Task: estimate the DFT (r2SCAN) result for Hf2Ni/GaN (10-10).
Answer: specific interface energy γi -1.07 J m⁻²

Q: What does r2SCAN+rVV10 give for P-3m1 SnSe2(0001) on Ibam Ba2ZnSb2(110)?
A: The work of separation is 0.76 J m⁻², the minimum atom–atom distance between film and substrate is 2.62 angstrom and the interfacial dipole is 2.95 eV.